Relaxed structures from a DFT study of P on C's site at the Si core of the basal 30° Shockley partial in SiC (P63mc)

They can include metastable forms and reference structures, such as a clean host or a free molecule. Learned potentials proposed many of the starting structures, and made any amorphous part.

The defect in the dipole's cell (C447PSi448, net moment 0.9 μB), relaxed in r2SCAN:
896
Lattice="19.1785 -20.1684 -0.681 18.2296 20.1684 0.7312 0 0 12.3107" pbc="T T T"
Si 11.866 0.265 0.045
Si 20.803 -2.198 0.128
C 15.391 -0.33 0.084
C 17.274 -17.955 0.195
Si 20.837 -17.333 0.197
C 20.891 -5.353 0.238
Si 19.098 -4.73 0.225
C 19.042 -2.834 0.154
C 24.383 -2.804 0.2
Si 15.485 -2.219 0.191
C 15.555 -15.432 0.288
C 20.889 -15.442 0.25
Si 19.115 -14.81 0.262
C 19.142 -12.914 0.293
C 24.502 -12.93 0.315
Si 15.587 -12.288 0.327
Si 20.926 -12.292 0.293
C 15.592 -10.403 0.325
C 20.931 -10.399 0.302
Si 17.368 -9.773 0.301
Si 22.712 -9.767 0.322
C 17.36 -7.879 0.282
C 22.703 -7.863 0.314
Si 15.58 -7.261 0.297
Si 20.914 -7.246 0.281
C 15.559 -5.376 0.269
Si 13.779 -4.756 0.31
Si 24.461 -4.709 0.278
C 13.738 -2.863 0.274
Si 10.248 -2.318 0.336
C 13.807 -12.901 0.366
C 10.257 -10.39 0.427
C 26.287 -10.41 0.386
Si 12.037 -9.774 0.375
C 12.033 -7.892 0.355
Si 10.253 -7.285 0.416
Si 26.275 -7.253 0.405
C 10.249 -5.414 0.42
C 26.267 -5.343 0.378
Si 26.091 -2.065 0.38
Si 28.072 -9.782 0.454
C 28.068 -7.869 0.481
Si 8.479 -4.785 0.495
C 8.486 -2.907 0.535
C 31.687 -5.356 0.605
Si 29.914 -4.715 0.557
Si 8.666 0.248 0.592
C 3.223 -2.845 0.668
C 30.007 -2.81 0.659
Si 5.001 -2.221 0.651
Si 31.811 -2.189 0.725
C 5.076 -0.328 0.749
Si 3.328 0.313 0.778
Si 35.431 0.324 0.844
C 31.903 -0.293 0.853
Si 30.177 0.371 0.937
C 3.427 2.202 0.874
Si 7.05 2.785 0.938
C 8.848 2.114 0.989
C 30.213 2.257 1.035
Si 33.746 2.849 0.966
C 7.091 4.683 0.997
Si 5.303 5.334 0.965
Si 7.112 7.853 1.042
Si 28.486 2.977 1.144
Si 10.697 5.293 1.123
Si 32.022 5.378 1.072
C 10.691 7.208 1.126
C 28.492 4.83 1.163
Si 26.712 5.424 1.239
C 26.709 7.3 1.231
Si 12.474 7.848 1.209
Si 28.489 7.906 1.172
C 12.469 9.748 1.22
Si 24.927 10.401 1.227
C 24.93 12.281 1.223
C 24.99 2.272 1.316
C 12.497 4.683 1.258
C 23.179 4.759 1.32
Si 16.075 5.349 1.327
Si 21.401 5.377 1.341
C 16.053 7.245 1.284
C 21.383 7.267 1.309
Si 17.828 7.876 1.305
Si 23.154 7.899 1.283
C 17.82 9.765 1.294
C 23.15 9.777 1.265
Si 14.253 10.386 1.264
Si 19.598 10.4 1.293
C 14.26 12.287 1.286
C 19.607 12.292 1.301
Si 12.482 12.915 1.254
Si 17.832 12.915 1.311
Si 23.16 12.909 1.27
C 17.859 14.804 1.344
C 23.176 14.791 1.302
Si 16.09 15.437 1.345
Si 21.413 15.431 1.339
Si 25.055 0.387 1.446
C 14.338 2.189 1.42
C 19.701 2.218 1.424
Si 12.522 2.785 1.352
Si 17.913 2.839 1.424
Si 23.214 2.876 1.369
C 17.863 4.727 1.357
C 16.144 17.333 1.41
Si 17.933 17.965 1.423
C 23.332 -0.291 1.523
Si 19.797 0.323 1.53
C 18.01 19.859 1.499
C 18.052 -0.321 1.571
Si 14.447 0.298 1.598
C 19.934 -17.959 1.722
Si 18.171 -17.327 1.742
C 16.387 -2.846 1.729
C 21.705 -2.823 1.697
Si 18.14 -2.21 1.682
Si 23.461 -2.178 1.702
C 12.66 -0.352 1.692
C 18.218 -15.438 1.796
Si 16.45 -14.805 1.827
Si 21.793 -14.817 1.799
C 21.819 -12.918 1.83
Si 18.253 -12.291 1.836
C 18.259 -10.402 1.839
Si 20.037 -9.77 1.837
C 14.693 -7.881 1.845
C 20.027 -7.873 1.821
Si 18.244 -7.254 1.814
C 18.22 -5.365 1.776
C 23.575 -5.339 1.817
Si 16.436 -4.739 1.79
Si 21.772 -4.72 1.773
C 27.206 -2.724 1.85
Si 12.824 -2.234 1.806
C 16.473 -12.912 1.857
Si 12.926 -12.274 1.915
Si 23.606 -12.299 1.852
C 12.928 -10.397 1.906
C 23.607 -10.402 1.868
Si 14.702 -9.771 1.866
Si 25.39 -9.774 1.918
C 25.38 -7.865 1.928
Si 12.912 -7.266 1.882
Si 23.591 -7.238 1.86
C 12.892 -5.38 1.865
Si 11.112 -4.758 1.942
Si 27.193 -4.666 1.91
C 11.065 -2.832 1.949
Si 9.365 -9.773 1.974
C 9.363 -7.898 1.961
Si 7.59 -7.276 2.022
Si 28.969 -7.231 2.037
C 7.599 -5.401 2.045
C 28.979 -5.318 2.057
Si 5.84 -4.75 2.106
Si 7.665 -2.259 2.117
Si 32.596 -4.726 2.172
C 5.878 -2.857 2.164
Si 2.354 -2.208 2.219
Si 29.068 -2.151 2.168
C 7.827 -0.368 2.195
C 32.662 -2.829 2.254
Si 34.455 -2.2 2.282
C 2.424 -0.314 2.295
Si 0.673 0.321 2.32
Si 6.026 0.288 2.277
C 34.534 -0.305 2.375
Si 32.781 0.336 2.416
Si 27.64 0.552 2.353
C 6.126 2.174 2.445
Si 4.345 2.819 2.43
C 29.283 -0.286 2.464
C 32.852 2.223 2.502
C 4.395 4.712 2.488
Si 9.78 2.726 2.619
Si 31.102 2.871 2.575
C 9.792 4.644 2.626
C 31.129 4.756 2.618
Si 8.001 5.306 2.56
C 8.009 7.218 2.587
C 27.618 2.371 2.704
Si 29.373 5.421 2.695
C 29.378 7.298 2.703
Si 9.794 7.844 2.655
C 9.789 9.75 2.683
Si 11.572 10.388 2.748
Si 25.85 2.929 2.824
C 25.828 4.798 2.796
Si 13.394 5.327 2.8
Si 24.053 5.402 2.843
C 13.377 7.229 2.763
C 24.043 7.285 2.82
Si 15.155 7.865 2.812
Si 20.493 7.886 2.846
Si 25.819 7.906 2.776
C 15.146 9.758 2.809
C 20.487 9.771 2.83
C 25.816 9.779 2.758
Si 16.928 10.394 2.831
Si 22.263 10.404 2.809
C 11.572 12.298 2.776
C 16.937 12.29 2.845
C 22.27 12.291 2.812
Si 15.16 12.913 2.835
Si 20.498 12.915 2.841
C 11.606 2.135 2.895
C 22.349 2.235 2.926
Si 15.235 2.824 2.948
Si 20.569 2.852 2.949
C 15.19 4.713 2.867
C 20.524 4.739 2.891
Si 18.742 5.363 2.889
C 18.721 7.256 2.85
C 15.188 14.805 2.87
C 20.521 14.801 2.873
Si 18.755 15.436 2.892
C 26.05 -0.244 2.982
Si 22.431 0.343 3.042
C 17.034 2.207 2.972
C 18.802 17.329 2.951
C 15.398 -0.334 3.128
C 20.688 -0.309 3.088
Si 17.142 0.311 3.084
C 19.036 -2.834 3.237
Si 20.794 -2.197 3.212
C 17.275 -17.955 3.273
Si 20.839 -17.333 3.273
C 20.89 -15.442 3.328
Si 19.116 -14.81 3.339
C 15.559 -5.376 3.343
C 20.888 -5.355 3.317
Si 19.096 -4.73 3.305
C 13.738 -2.868 3.33
C 24.438 -2.788 3.258
Si 15.484 -2.222 3.255
Si 26.23 -2.117 3.304
Si 11.789 0.254 3.294
C 15.556 -15.432 3.366
C 13.808 -12.901 3.444
C 19.142 -12.914 3.37
C 24.501 -12.926 3.393
Si 15.587 -12.287 3.403
Si 20.926 -12.292 3.37
C 15.592 -10.403 3.4
C 20.93 -10.4 3.379
Si 17.368 -9.773 3.378
Si 22.711 -9.768 3.4
C 12.033 -7.892 3.432
C 17.359 -7.88 3.358
C 22.699 -7.866 3.393
Si 15.58 -7.261 3.374
Si 20.912 -7.247 3.359
C 26.278 -5.304 3.434
Si 13.779 -4.758 3.382
Si 24.472 -4.695 3.352
C 10.257 -10.388 3.505
C 26.289 -10.41 3.464
Si 12.037 -9.773 3.451
Si 28.071 -9.773 3.53
Si 10.253 -7.286 3.485
Si 26.282 -7.22 3.47
C 10.247 -5.416 3.491
C 28.066 -7.857 3.556
Si 8.476 -4.79 3.584
Si 29.899 -4.701 3.635
C 8.474 -2.918 3.646
Si 10.227 -2.316 3.597
C 31.677 -5.35 3.683
C 3.225 -2.845 3.74
C 29.945 -2.803 3.71
Si 5.003 -2.221 3.72
Si 31.763 -2.185 3.79
C 5.085 -0.327 3.792
Si 3.332 0.313 3.836
Si 8.592 0.262 3.84
C 31.868 -0.291 3.942
Si 35.433 0.324 3.923
C 3.43 2.202 3.949
Si 30.112 0.357 4.016
Si 7.035 2.801 4.023
Si 33.747 2.849 4.044
Si 5.3 5.339 4.043
C 8.812 2.138 4.085
C 30.207 2.244 4.113
C 7.083 4.693 4.076
Si 32.023 5.378 4.15
Si 7.112 7.854 4.12
C 10.217 -0.507 4.159
Si 28.477 2.932 4.228
C 28.487 4.806 4.244
Si 10.699 5.294 4.197
C 10.692 7.21 4.202
C 12.503 4.687 4.33
Si 26.714 5.422 4.317
C 26.711 7.299 4.308
Si 12.474 7.85 4.285
Si 28.489 7.909 4.25
C 12.466 9.752 4.296
C 23.15 9.778 4.343
Si 14.251 10.389 4.342
Si 24.927 10.402 4.304
C 24.93 12.282 4.299
Si 12.475 12.922 4.331
Si 23.161 12.91 4.346
C 24.993 2.269 4.382
Si 12.535 2.795 4.424
Si 23.218 2.873 4.441
C 17.861 4.726 4.435
C 23.179 4.758 4.396
Si 16.073 5.348 4.405
Si 21.401 5.377 4.417
C 16.052 7.245 4.362
C 21.383 7.267 4.386
Si 17.827 7.876 4.383
Si 23.154 7.9 4.361
C 17.819 9.765 4.372
Si 19.598 10.4 4.371
C 14.256 12.29 4.363
C 19.607 12.292 4.379
Si 17.832 12.915 4.389
C 17.859 14.804 4.422
C 23.177 14.792 4.374
Si 16.09 15.437 4.424
Si 21.414 15.431 4.414
Si 25.102 0.38 4.486
C 14.355 2.191 4.492
C 19.697 2.218 4.502
Si 17.909 2.837 4.502
C 16.147 17.332 4.49
Si 17.934 17.965 4.502
C 23.353 -0.285 4.578
Si 19.784 0.323 4.608
C 18.011 19.859 4.579
C 12.845 -0.367 4.749
C 18.032 -0.319 4.651
Si 14.533 0.298 4.66
C 19.937 -17.96 4.8
Si 18.173 -17.328 4.82
Si 21.775 -4.718 4.846
C 16.373 -2.843 4.808
C 21.72 -2.819 4.763
Si 18.129 -2.209 4.76
Si 23.488 -2.172 4.751
C 18.219 -15.438 4.873
Si 16.45 -14.804 4.904
Si 21.791 -14.813 4.877
C 16.472 -12.911 4.935
C 21.818 -12.915 4.908
Si 18.253 -12.291 4.914
Si 23.606 -12.298 4.93
C 18.258 -10.402 4.917
C 23.609 -10.399 4.946
Si 14.707 -9.777 4.944
Si 20.036 -9.77 4.915
C 14.704 -7.893 4.923
C 20.024 -7.874 4.899
Si 18.241 -7.254 4.891
Si 23.593 -7.235 4.933
C 12.926 -5.419 4.943
C 18.215 -5.365 4.854
C 23.575 -5.338 4.887
Si 16.43 -4.738 4.868
C 27.198 -2.732 4.888
Si 12.87 -2.261 4.879
Si 12.926 -12.272 4.992
C 12.928 -10.395 4.984
Si 25.392 -9.766 4.991
C 9.365 -7.89 5.04
C 25.384 -7.852 4.996
Si 12.929 -7.286 4.96
Si 11.152 -4.838 5.017
Si 27.187 -4.663 4.981
C 11.165 -3.009 5.019
Si 9.366 -9.769 5.053
Si 7.589 -7.277 5.101
Si 28.966 -7.227 5.115
C 7.591 -5.405 5.125
C 28.973 -5.32 5.136
Si 5.83 -4.755 5.184
Si 32.59 -4.724 5.245
C 5.845 -2.87 5.244
Si 7.603 -2.251 5.199
Si 29.027 -2.147 5.236
C 32.645 -2.828 5.316
Si 2.362 -2.208 5.296
C 7.615 -0.359 5.295
Si 34.445 -2.2 5.352
C 2.443 -0.314 5.372
C 34.533 -0.305 5.447
Si 0.682 0.32 5.397
Si 5.93 0.303 5.369
C 29.164 -0.262 5.523
Si 32.781 0.335 5.48
C 6.102 2.187 5.525
Si 4.335 2.831 5.51
C 32.851 2.223 5.578
Si 31.1 2.867 5.644
C 4.389 4.72 5.566
Si 8.003 5.307 5.637
Si 9.799 2.739 5.686
C 9.797 4.651 5.703
C 31.129 4.754 5.693
C 8.01 7.218 5.664
Si 9.794 7.846 5.732
C 27.588 2.377 5.776
Si 29.374 5.423 5.763
C 13.375 7.228 5.84
C 29.379 7.299 5.778
C 9.788 9.754 5.759
C 25.817 9.781 5.835
Si 11.571 10.391 5.826
C 10.243 -0.516 5.898
Si 25.834 2.94 5.89
C 15.188 4.713 5.947
C 25.821 4.805 5.873
Si 13.392 5.325 5.88
Si 24.049 5.406 5.919
C 18.721 7.256 5.927
C 24.042 7.288 5.897
Si 15.154 7.865 5.89
Si 20.493 7.887 5.923
Si 25.818 7.907 5.853
C 15.145 9.758 5.886
C 20.487 9.772 5.908
Si 16.927 10.394 5.908
Si 22.264 10.404 5.887
C 11.57 12.3 5.854
C 16.935 12.29 5.923
C 22.271 12.292 5.889
Si 15.157 12.914 5.912
Si 20.499 12.916 5.918
C 15.184 14.806 5.946
C 25.94 -0.275 6.029
C 11.637 2.153 5.954
C 22.351 2.235 6
Si 15.232 2.823 6.029
Si 20.57 2.851 6.024
C 20.525 4.739 5.968
Si 18.743 5.363 5.965
C 20.523 14.802 5.95
Si 18.757 15.437 5.97
C 18.808 17.33 6.028
Si 22.438 0.342 6.1
Si 27.588 0.558 6.132
C 17.031 2.207 6.054
C 15.39 -0.33 6.24
C 20.693 -0.309 6.156
Si 11.867 0.265 6.2
Si 17.138 0.312 6.183
C 17.274 -17.955 6.35
C 19.036 -2.835 6.307
C 24.415 -2.8 6.325
Si 15.484 -2.219 6.346
Si 20.794 -2.198 6.276
Si 26.192 -2.132 6.311
Si 20.837 -17.333 6.352
C 15.555 -15.432 6.443
C 20.889 -15.442 6.406
Si 19.116 -14.81 6.417
C 19.142 -12.914 6.448
Si 20.926 -12.292 6.448
C 17.359 -7.879 6.437
Si 20.912 -7.247 6.434
C 15.558 -5.376 6.425
C 20.888 -5.356 6.39
Si 19.096 -4.73 6.379
Si 24.464 -4.702 6.424
C 13.737 -2.863 6.43
C 13.807 -12.901 6.52
C 24.503 -12.929 6.47
Si 15.587 -12.287 6.482
C 15.592 -10.403 6.48
C 20.93 -10.4 6.457
C 26.289 -10.41 6.538
Si 12.037 -9.773 6.531
Si 17.368 -9.773 6.457
Si 22.711 -9.768 6.476
C 12.032 -7.892 6.511
C 22.699 -7.865 6.467
Si 15.58 -7.261 6.452
Si 26.279 -7.22 6.544
C 26.272 -5.304 6.51
Si 13.778 -4.756 6.465
Si 10.248 -2.318 6.492
C 10.257 -10.39 6.582
Si 28.07 -9.772 6.607
C 28.064 -7.856 6.635
Si 10.253 -7.285 6.572
C 10.249 -5.414 6.576
Si 8.479 -4.785 6.651
Si 29.898 -4.699 6.706
C 8.486 -2.907 6.691
Si 8.666 0.247 6.747
C 31.676 -5.349 6.76
C 3.224 -2.845 6.824
C 29.943 -2.8 6.775
Si 5.001 -2.221 6.807
Si 31.764 -2.19 6.856
C 5.076 -0.328 6.904
Si 3.328 0.314 6.934
C 31.882 -0.295 7.001
Si 35.43 0.325 6.997
C 3.427 2.203 7.029
Si 30.145 0.348 7.073
C 8.848 2.114 7.144
Si 7.05 2.785 7.093
Si 33.745 2.849 7.119
Si 5.303 5.334 7.12
C 30.202 2.245 7.184
C 7.091 4.683 7.152
Si 32.022 5.378 7.225
Si 7.113 7.854 7.196
Si 28.481 2.977 7.295
C 28.49 4.83 7.317
Si 10.697 5.294 7.278
C 10.691 7.21 7.28
Si 28.489 7.906 7.327
C 12.497 4.683 7.414
Si 26.71 5.424 7.393
C 16.053 7.246 7.439
C 26.709 7.3 7.386
Si 12.473 7.851 7.363
Si 23.153 7.899 7.439
C 12.466 9.753 7.373
C 17.82 9.765 7.449
C 23.15 9.777 7.421
Si 14.25 10.389 7.419
Si 19.598 10.4 7.448
Si 24.927 10.401 7.383
C 14.255 12.291 7.441
C 24.93 12.281 7.378
Si 12.475 12.923 7.408
Si 23.16 12.909 7.425
C 24.987 2.272 7.455
Si 12.522 2.785 7.508
Si 23.213 2.877 7.518
C 17.864 4.727 7.512
C 23.177 4.76 7.474
Si 16.075 5.35 7.482
Si 21.4 5.377 7.496
C 21.383 7.267 7.464
Si 17.828 7.877 7.46
C 19.607 12.292 7.456
Si 17.832 12.915 7.466
C 17.859 14.804 7.498
C 23.177 14.791 7.457
Si 16.089 15.437 7.499
Si 21.414 15.431 7.494
Si 25.042 0.387 7.553
C 14.339 2.19 7.576
C 19.702 2.218 7.579
Si 17.913 2.839 7.579
C 16.145 17.333 7.56
Si 17.933 17.965 7.576
C 18.052 -0.321 7.726
C 23.323 -0.292 7.663
Si 19.797 0.323 7.684
C 18.009 19.86 7.653
C 21.7 -2.824 7.834
Si 18.14 -2.21 7.837
Si 23.452 -2.179 7.808
C 12.661 -0.352 7.848
Si 14.448 0.298 7.753
C 19.934 -17.959 7.877
Si 18.171 -17.327 7.897
C 18.22 -5.365 7.932
Si 16.436 -4.739 7.945
Si 21.769 -4.722 7.922
C 16.387 -2.846 7.885
C 27.192 -2.718 7.917
C 18.218 -15.438 7.951
Si 16.45 -14.804 7.981
Si 21.793 -14.817 7.954
C 16.473 -12.912 8.012
C 21.819 -12.918 7.985
Si 18.253 -12.291 7.991
Si 23.605 -12.3 8.007
C 18.259 -10.402 7.995
C 23.606 -10.402 8.022
Si 14.702 -9.771 8.022
Si 20.037 -9.77 7.993
C 14.693 -7.881 8.001
C 20.027 -7.873 7.977
Si 12.912 -7.266 8.037
Si 18.244 -7.254 7.969
Si 23.59 -7.239 8.008
C 12.892 -5.38 8.021
C 23.571 -5.341 7.963
Si 12.825 -2.234 7.961
Si 12.926 -12.274 8.07
C 12.927 -10.397 8.061
Si 9.365 -9.774 8.13
Si 25.389 -9.775 8.064
C 9.362 -7.899 8.117
C 25.378 -7.867 8.063
Si 11.112 -4.758 8.098
Si 27.185 -4.663 8.05
C 11.065 -2.832 8.105
Si 7.59 -7.276 8.177
Si 28.966 -7.227 8.192
C 7.599 -5.401 8.2
C 28.974 -5.311 8.215
Si 5.84 -4.75 8.261
Si 32.594 -4.725 8.321
C 5.878 -2.857 8.32
Si 7.666 -2.259 8.273
Si 29.058 -2.152 8.313
C 32.658 -2.827 8.383
Si 2.354 -2.208 8.373
Si 34.452 -2.199 8.424
C 7.827 -0.368 8.351
Si 6.027 0.288 8.433
C 2.424 -0.314 8.45
C 34.53 -0.305 8.524
Si 0.673 0.321 8.474
Si 27.63 0.561 8.487
C 29.267 -0.287 8.626
Si 32.775 0.337 8.56
C 6.127 2.174 8.6
Si 4.345 2.819 8.585
C 4.395 4.712 8.643
C 32.849 2.224 8.653
Si 31.098 2.871 8.719
Si 8.001 5.306 8.715
C 8.009 7.218 8.741
Si 9.78 2.726 8.774
C 9.792 4.644 8.781
C 31.128 4.756 8.769
Si 29.372 5.421 8.849
Si 9.793 7.844 8.809
C 9.789 9.751 8.835
C 27.614 2.372 8.858
C 13.377 7.229 8.916
C 29.378 7.297 8.859
Si 25.818 7.906 8.931
C 25.816 9.778 8.914
Si 11.571 10.389 8.903
C 11.571 12.3 8.932
Si 25.846 2.924 8.973
C 15.19 4.713 9.022
C 20.525 4.738 9.047
C 25.825 4.794 8.95
Si 13.394 5.327 8.954
Si 18.743 5.362 9.044
Si 24.052 5.401 8.997
C 18.721 7.256 9.005
C 24.043 7.284 8.975
Si 15.155 7.865 8.966
Si 20.493 7.886 9.001
C 15.146 9.758 8.963
C 20.487 9.771 8.985
Si 16.928 10.394 8.985
Si 22.263 10.404 8.965
C 16.936 12.29 9
C 22.27 12.291 8.967
Si 15.159 12.914 8.989
Si 20.498 12.915 8.996
C 15.187 14.805 9.023
C 20.521 14.801 9.028
Si 18.755 15.436 9.047
C 26.009 -0.195 9.095
C 11.606 2.135 9.05
C 17.035 2.206 9.128
C 22.353 2.234 9.079
Si 15.236 2.824 9.103
Si 20.571 2.851 9.103
C 18.802 17.329 9.105
Si 26.082 -2.035 9.207
C 20.691 -0.31 9.242
Si 17.144 0.311 9.241
Si 22.433 0.341 9.19
C 15.4 -0.334 9.284
C 17.273 -17.955 9.427
Si 20.838 -17.333 9.428
C 19.04 -2.834 9.39
C 24.387 -2.792 9.377
Si 15.486 -2.222 9.411
Si 20.799 -2.197 9.361
Si 11.789 0.254 9.449
C 15.555 -15.432 9.52
C 20.889 -15.443 9.483
Si 19.116 -14.81 9.494
C 19.142 -12.914 9.526
C 24.5 -12.927 9.548
Si 20.926 -12.293 9.525
C 20.931 -10.399 9.535
Si 17.369 -9.773 9.534
C 17.36 -7.879 9.514
C 22.702 -7.865 9.547
Si 15.581 -7.262 9.53
Si 20.913 -7.247 9.514
C 15.56 -5.376 9.499
C 20.89 -5.354 9.472
Si 13.78 -4.758 9.538
Si 19.097 -4.73 9.459
Si 24.464 -4.706 9.496
C 13.739 -2.868 9.486
C 13.808 -12.901 9.598
Si 15.587 -12.288 9.558
C 15.592 -10.403 9.555
C 26.287 -10.41 9.616
Si 12.037 -9.774 9.607
Si 22.712 -9.768 9.555
C 12.033 -7.893 9.588
Si 10.253 -7.287 9.64
Si 26.272 -7.254 9.607
C 10.247 -5.416 9.646
C 26.264 -5.348 9.567
C 10.257 -10.389 9.66
Si 28.072 -9.781 9.683
C 28.067 -7.867 9.71
Si 8.476 -4.791 9.74
C 31.684 -5.354 9.838
Si 29.91 -4.71 9.788
C 8.474 -2.918 9.801
Si 10.227 -2.317 9.752
C 3.224 -2.845 9.895
C 29.993 -2.803 9.854
Si 5.002 -2.221 9.876
Si 31.799 -2.185 9.925
C 5.085 -0.327 9.948
Si 3.332 0.313 9.991
Si 8.593 0.263 9.996
C 31.876 -0.289 10.092
Si 35.432 0.325 10.074
C 3.43 2.202 10.104
Si 30.127 0.379 10.158
C 8.812 2.138 10.24
Si 7.035 2.801 10.178
Si 33.745 2.85 10.196
C 7.083 4.694 10.231
Si 5.299 5.339 10.199
C 10.217 -0.507 10.314
C 30.21 2.255 10.263
Si 32.023 5.378 10.302
Si 7.111 7.853 10.274
Si 28.475 2.932 10.381
C 28.486 4.804 10.399
Si 10.699 5.294 10.352
C 10.692 7.209 10.356
Si 12.475 7.848 10.439
Si 28.488 7.908 10.405
C 12.468 9.748 10.449
C 24.995 2.267 10.541
C 12.503 4.687 10.485
Si 26.713 5.418 10.471
C 16.052 7.244 10.517
C 21.384 7.267 10.541
C 26.71 7.296 10.464
Si 17.828 7.876 10.538
Si 23.154 7.899 10.516
C 17.819 9.765 10.526
C 23.15 9.777 10.498
Si 14.252 10.387 10.496
Si 19.598 10.4 10.526
Si 24.927 10.401 10.46
C 14.26 12.288 10.518
C 19.607 12.292 10.534
C 24.93 12.282 10.455
Si 12.481 12.917 10.485
Si 17.832 12.915 10.544
Si 23.16 12.91 10.501
C 23.177 14.792 10.53
Si 25.094 0.382 10.646
C 14.355 2.191 10.648
Si 12.535 2.795 10.579
Si 23.219 2.872 10.597
C 17.862 4.726 10.59
C 23.18 4.757 10.552
Si 16.074 5.348 10.56
Si 21.402 5.376 10.573
C 17.859 14.804 10.576
Si 16.09 15.437 10.577
Si 21.413 15.432 10.569
C 16.144 17.333 10.638
C 23.353 -0.286 10.735
C 19.7 2.217 10.658
Si 17.911 2.836 10.658
Si 17.933 17.965 10.654
C 18.01 19.859 10.733
C 18.035 -0.32 10.807
Si 14.533 0.297 10.815
Si 19.789 0.322 10.764
C 21.721 -2.819 10.919
Si 18.134 -2.209 10.916
Si 23.483 -2.168 10.907
C 12.845 -0.368 10.904
C 19.937 -17.96 10.955
Si 18.172 -17.328 10.974
C 18.218 -15.439 11.028
Si 21.79 -14.814 11.032
Si 18.243 -7.253 11.047
C 18.217 -5.364 11.01
C 23.577 -5.333 11.043
Si 16.431 -4.738 11.024
Si 21.775 -4.717 11.002
C 16.377 -2.843 10.964
P 27.222 -2.703 11.003
Si 12.871 -2.261 11.035
Si 16.449 -14.805 11.059
C 16.472 -12.911 11.09
C 21.818 -12.916 11.064
Si 12.926 -12.273 11.147
Si 18.253 -12.291 11.069
Si 23.605 -12.3 11.085
C 12.928 -10.396 11.139
C 18.259 -10.401 11.072
C 23.607 -10.401 11.101
Si 14.707 -9.777 11.099
Si 20.037 -9.77 11.07
Si 25.391 -9.774 11.147
C 14.704 -7.894 11.078
C 20.027 -7.872 11.055
Si 12.929 -7.286 11.115
Si 23.594 -7.237 11.089
C 12.926 -5.419 11.098
Si 27.195 -4.895 11.14
Si 9.366 -9.77 11.208
C 9.365 -7.891 11.195
C 25.384 -7.862 11.152
Si 11.153 -4.838 11.172
C 11.166 -3.009 11.174
Si 7.589 -7.277 11.256
Si 28.987 -7.268 11.271
C 7.591 -5.406 11.281
C 29.006 -5.37 11.293
Si 5.83 -4.756 11.339
Si 32.597 -4.726 11.4
C 5.845 -2.87 11.399
Si 7.602 -2.251 11.354
Si 29.284 -2.071 11.44
C 32.658 -2.827 11.472
Si 2.36 -2.208 11.451
Si 34.454 -2.2 11.506
C 7.615 -0.358 11.451
C 2.442 -0.314 11.527
Si 5.93 0.303 11.524
C 34.538 -0.305 11.601
Si 0.681 0.319 11.551
Si 32.79 0.337 11.634
C 29.222 -0.219 11.697
C 6.102 2.188 11.68
C 32.853 2.224 11.732
Si 4.335 2.831 11.665
C 4.389 4.719 11.722
Si 9.799 2.739 11.841
Si 31.104 2.873 11.798
C 31.13 4.757 11.848
Si 8.003 5.306 11.792
C 8.009 7.218 11.819
C 27.595 2.369 11.935
C 9.797 4.651 11.858
Si 29.374 5.423 11.918
C 29.379 7.298 11.933
Si 9.794 7.842 11.887
C 9.79 9.749 11.914
C 25.823 4.799 12.031
Si 13.392 5.324 12.036
C 13.375 7.227 11.996
Si 15.154 7.863 12.045
Si 25.819 7.907 12.008
C 15.146 9.757 12.041
C 25.817 9.78 11.991
Si 11.578 10.378 11.981
Si 22.264 10.404 12.042
C 11.586 12.281 12.01
C 22.271 12.292 12.044
C 10.243 -0.516 12.053
C 11.637 2.154 12.109
Si 25.838 2.933 12.052
C 15.188 4.712 12.103
C 20.526 4.738 12.124
Si 18.744 5.362 12.121
Si 24.05 5.403 12.076
C 18.721 7.256 12.083
C 24.043 7.286 12.053
Si 20.493 7.886 12.078
C 20.487 9.771 12.063
Si 16.928 10.393 12.063
C 16.937 12.289 12.078
Si 15.16 12.913 12.067
Si 20.499 12.916 12.073
C 15.189 14.805 12.101
C 20.523 14.802 12.105
Si 18.756 15.437 12.125
C 25.934 -0.249 12.21
C 17.032 2.207 12.209
C 22.356 2.234 12.158
Si 15.232 2.823 12.184
Si 20.573 2.85 12.181
C 18.805 17.331 12.183
C 20.699 -0.31 12.316
Si 17.139 0.312 12.338
Si 22.445 0.341 12.265
Si 27.603 0.554 12.309
